{"compound": "2H-WS2 (P63/mmc) with Ta on 3.12% of the W sites (5.7×10²⁰ cm⁻³)", "system": "bulk layered crystal, periodic array of neutral dopants, at the undoped r2SCAN+rVV10 lattice", "method": "r2SCAN on r2SCAN+rVV10 geometries", "remark": "the same calculation in HSE06 missed its lab check", "SOC-induced change in optical effective mass (undoped host, rigid bands, same hole concentration) [%]": 1}
{"compound": "indium-doped silicon (Fd-3m) with a substitutional dopant concentration of 9.2×10²⁰ cm⁻³ (1.85 at.%)", "system": "periodic array of neutral dopants, at the undoped r2SCAN lattice", "method": "r2SCAN meta-GGA", "remark": "the same calculation in HSE06 missed its lab check", "SOC-induced change in optical effective mass (undoped host, rigid bands, same hole concentration) [%]": 1}
{"compound": "SiGe (space group F-43m) doped with 3.7×10²⁰ cm⁻³ In occupying 1.56% of the Ge sublattice", "system": "ordered alloy, periodic array of neutral dopants, at the undoped r2SCAN lattice", "method": "r2SCAN meta-GGA", "remark": "the same calculation in HSE06 missed its lab check", "SOC-induced change in optical effective mass (undoped host, rigid bands, same hole concentration) [%]": 14}
{"compound": "Ga-doped ZnO (P63mc, 1.39% of Zn sites substituted, 5.9×10²⁰ cm⁻³)", "system": "periodic array of neutral dopants, at the undoped r2SCAN lattice", "method": "r2SCAN meta-GGA", "remark": "the same calculation in HSE06 missed its lab check", "SOC-induced change in the optical effective mass (undoped host, rigid-band approximation, same electron concentration) [%]": 0.0}
{"compound": "InAs (F-43m) with C on 1.56% of the As sites (2.8×10²⁰ cm⁻³)", "system": "periodic array of neutral dopants, at the undoped r2SCAN+rVV10 lattice", "method": "r2SCAN meta-GGA", "remark": "the same calculation in HSE06 missed its lab check", "SOC-induced change in optical effective mass (undoped host, rigid bands, same hole concentration) [%]": 21}
{"compound": "3C-SiC (F-43m) with Al on 3.7% of the Si sites (1.8×10²¹ cm⁻³)", "system": "periodic array of neutral dopants, at the undoped r2SCAN lattice", "method": "r2SCAN meta-GGA", "remark": "the same calculation in HSE06 missed its lab check", "SOC-induced change in optical effective mass (undoped host, rigid bands, same hole concentration) [%]": 0.0}
{"compound": "cubic SiC (3C, F-43m) with 6.25% of the carbon atoms replaced by arsenic (3.0×10²¹ cm⁻³)", "system": "periodic array of neutral dopants, at the undoped r2SCAN lattice", "method": "r2SCAN meta-GGA", "remark": "the same calculation in HSE06 missed its lab check", "SOC-induced change in the optical effective mass (undoped host, rigid-band approximation, same electron concentration) [%]": 0.0}
{"compound": "cubic diamond (Fd-3m) with 1.56% substitution of C by B (dopant density 2.8×10²¹ cm⁻³)", "system": "periodic array of neutral dopants, at the undoped r2SCAN lattice", "method": "r2SCAN meta-GGA", "remark": "the same calculation in HSE06 missed its lab check", "SOC-induced change in optical effective mass (undoped host, rigid bands, same hole concentration) [%]": 0.0}
{"compound": "Te-substituted GaAs (F-43m, As-site dopant fraction 6.25%, dopant concentration 1.4×10²¹ cm⁻³)", "system": "periodic array of neutral dopants, at the undoped r2SCAN lattice", "method": "r2SCAN meta-GGA", "remark": "the same calculation in HSE06 missed its lab check", "SOC-induced change in the optical effective mass (undoped host, rigid-band approximation, same electron concentration) [%]": 0.0}
{"compound": "2H-MoTe2:Nb (P63/mmc, 12.5% Mo-site substitution, [Nb] = 1.6×10²¹ cm⁻³)", "system": "bulk layered crystal, periodic array of neutral dopants, at the undoped r2SCAN+rVV10 lattice", "method": "r2SCAN on r2SCAN+rVV10 geometries", "remark": "the same calculation in HSE06 missed its lab check", "SOC-induced change in optical effective mass (undoped host, rigid bands, same hole concentration) [%]": 11}
{"compound": "hexagonal 2H-WS2 (P63/mmc) with W sites 4.17% occupied by Ta (7.7×10²⁰ dopants/cm³)", "system": "bulk layered crystal, periodic array of neutral dopants, at the undoped r2SCAN+rVV10 lattice", "method": "r2SCAN on r2SCAN+rVV10 geometries", "remark": "the same calculation in HSE06 missed its lab check", "SOC-induced change in optical effective mass (undoped host, rigid bands, same hole concentration) [%]": 0.0}
{"compound": "phosphorus-doped germanium (Fd-3m) with a substitutional dopant concentration of 6.8×10²⁰ cm⁻³ (1.56 at.%)", "system": "periodic array of neutral dopants, at the undoped r2SCAN lattice, conduction band edge taken at L", "method": "r2SCAN meta-GGA", "remark": "the same calculation in HSE06 missed its lab check", "SOC-induced change in the optical effective mass (undoped host, rigid-band approximation, same electron concentration) [%]": 0.0}
{"compound": "hexagonal 2H-MoSe2 (P63/mmc) with Mo sites 2% occupied by Nb (3.2×10²⁰ dopants/cm³)", "system": "bulk layered crystal, periodic array of neutral dopants, at the undoped r2SCAN+rVV10 lattice", "method": "r2SCAN on r2SCAN+rVV10 geometries", "remark": "the same calculation in HSE06 missed its lab check", "SOC-induced change in optical effective mass (undoped host, rigid bands, same hole concentration) [%]": -1}
{"compound": "InAs (space group F-43m) doped with 2.8×10²⁰ cm⁻³ Ge occupying 1.56% of the In sublattice", "system": "periodic array of neutral dopants, at the undoped r2SCAN+rVV10 lattice", "method": "r2SCAN meta-GGA", "remark": "the same calculation in HSE06 missed its lab check", "SOC-induced change in the optical effective mass (undoped host, rigid-band approximation, same electron concentration) [%]": 0.0}
{"compound": "Al-substituted Si3Ge (P-4m2, 3.12% of Ge atoms replaced, dopant density 3.8×10²⁰ cm⁻³)", "system": "ordered alloy, periodic array of neutral dopants, at the undoped r2SCAN lattice", "method": "r2SCAN meta-GGA", "remark": "the same calculation in HSE06 missed its lab check", "SOC-induced change in optical effective mass (undoped host, rigid bands, same hole concentration) [%]": 8}
{"compound": "4H-SiC:Sb (P63mc, 1.56% of Si sites, [Sb] = 7.6×10²⁰ cm⁻³)", "system": "periodic array of neutral dopants, site beside 4 C (hexagonal), at the undoped r2SCAN lattice, site symmetry 3m", "method": "r2SCAN meta-GGA", "remark": "the same calculation in HSE06 missed its lab check; another form is close in energy, and other methods may prefer it", "SOC-induced change in the optical effective mass (undoped host, rigid-band approximation, same electron concentration) [%]": 0.0}